Calculated properties

r²SCAN gives Bi₆CoZr₁₀ in #162 a Co-projected spin moment magnitude from a calculation with spin-orbit coupling of 0.50 μB.
r²SCAN gives GaMg₂Ca in #129 a minimum magnesium–gallium bond distance d_min of 2.82 Å and a minimum calcium–gallium bond distance d_min of 3.14 Å.
r²SCAN predicts that Au₃NaCs₄ in #25 has a DOS at the Fermi level (SOC included) of 0.26 per eV per atom.
r²SCAN gives ZnZr₂As in #11 an interband contribution to ε_2 at 0.5 eV of 29, an interband contribution to ε_2 at 0.75 eV of 26, an interband contribution to ε_2 at 1 eV of 22, an interband contribution to ε_2 at 1.25 eV of 23, an interband contribution to ε_2 at 1.5 eV of 21 and an interband contribution to ε_2 at 2 eV of 16.
r²SCAN+rVV10 predicts that BiKRb₂ in #194 has a main component V_zz of the EFG tensor at Rb of -2.13 ×10²¹ V/m², an electric field gradient asymmetry η at the rubidium nucleus of 0.00, a magnitude of C_Q(Rb) of 6.86 MHz, a highest Rb NQR frequency of 3.43 MHz, a main component V_zz of the EFG tensor at K of 3.47 ×10²¹ V/m² and an electric field gradient asymmetry η at the potassium nucleus of 0.00.
r²SCAN gives Ga₈Zn₃Sr₃ in #12 an average Bader volume of Sr of 18.5 Å^3, an average Bader volume of Zn of 19.5 Å^3 and an average Bader volume of Ga of 21.9 Å^3.
r²SCAN+rVV10 gives Au(HF2)F4 in C2 an electron band mass of 4.50 m_e.
r²SCAN gives GaNi₃La₄ in #25 an absorption cross section per unit volume of a small sphere in water from 400 to 700 nm of 16 μm²/μm³ and an absorption cross section per unit volume of a small sphere in water from 700 to 1350 nm of 5.1 μm²/μm³.
r²SCAN+rVV10 predicts that BiCuBa in #194 has an electronic DOS at the Fermi energy of 0.036 per eV per atom.
r²SCAN+rVV10 shifted to the HSE06 gap gives C₁₇H₁₅ClO₃S in #2 an E_onset (direct absorption, α = 1/μm) of 4.25 eV, a calculated onset–gap separation (E_onset − E_gap) of 0.02 eV, an E_onset (direct absorption, α = 10/μm) of 4.36 eV, a direct contribution to the absorption coefficient at 589 nm of 0.00 per μm and an ideal solar cell efficiency η (thickness L = 0.5 μm, direct absorption) of 0.0 %.
r²SCAN gives AlCmO₃ in #167 an O 2p electron count per atom (filled states) of 5.0 and an occupied O 2p band center relative to the valence band maximum of -2.96 eV.
r²SCAN predicts that SnAuLa in #186 has a lightness (L*) of 79, an a* (CIELAB colour) of 8, a b* of 4 and a colour coordinate C* (CIELAB) of 9.